Computed values

Q: What does DFT (r2SCAN) give for the Rh3Ga (100) surface (Pmmn) (8.7 Å thick film)?
A: The mean distance to the nearest neighbour is 2.639 Å, the distance between the film's outermost nuclei is 6.628 Å and the shortest distance between two atoms is 2.628 Å.

Q: What does hybrid DFT (HSE06) give for the LiAuS2 (100) surface (C2/m) (16.8 Å thick film) (remark: doubtful: two programs disagree under PBEsol)?
A: The mean distance to the nearest neighbour is 2.392 Å and the shortest distance between two atoms is 2.350 Å.

Q: What does hybrid DFT (HSE06) give for the CsO3Br (11-20) surface (R3m) (6.4 Å thick film)?
A: The mean distance to the nearest neighbour is 1.930 Å, the distance between the film's outermost nuclei is 5.283 Å and the shortest distance between two atoms is 1.639 Å.

Q: What does DFT (r2SCAN) give for the (110) surface of Mg3PtAu2 (P4/mmm) (9.0 Å film)?
A: The mean distance to the nearest neighbour is 2.724 Å, the distance between the film's outermost nuclei is 6.965 Å and the shortest distance between two atoms is 2.610 Å.

Q: What does DFT (r2SCAN) give for the BaAu3Ge (100) surface (I4mm) (11.9 Å thick film)?
A: The mean distance to the nearest neighbour is 2.709 Å, the distance between the film's outermost nuclei is 9.883 Å and the shortest distance between two atoms is 2.509 Å.

Task: estimate the DFT-PBEsol result for the IrCo2 (11-20) surface (P-6m2) (6.5 Å thick film) (remark: not the ground state).
Answer: mean distance to the nearest neighbour 2.418 Å, distance between the film's outermost nuclei 5.130 Å and shortest distance between two atoms 2.331 Å

Q: What does hybrid DFT (HSE06) give for the KVCl6 (110) surface (F-43m) (17.0 Å thick film)?
A: The mean distance to the nearest neighbour is 2.370 Å, the distance between the film's outermost nuclei is 17.55 Å and the shortest distance between two atoms is 2.170 Å.

Task: estimate the DFT-PBEsol result for the WMn2Al (110) surface (Fm-3m) (8.3 Å thick film).
Answer: mean distance to the nearest neighbour 2.488 Å, distance between the film's outermost nuclei 6.583 Å and shortest distance between two atoms 2.453 Å